Simulation summary

## one HF molecule on free-standing monolayer 1H-MoS2 with two S vacancies, one in each face and as close as they can be, in its physisorption well
r²SCAN+rVV10 results
remark: the molecule can also react with the sheet
largest displacement of an atom of the sheet: 0.01 Å
net spin moment: 0.00 μB

## one N2 molecule on free-standing graphene with a six-atom hole (one ring), in its physisorption well
r²SCAN+rVV10 results
remark: the molecule can also react with the sheet
largest displacement of an atom of the sheet: 0.02 Å
net spin moment: 0.00 μB
size of the largest atomic moment that opposes the main one (in its PAW sphere): 0.58 μB
size of the largest atomic moment (in its PAW sphere): 0.58 μB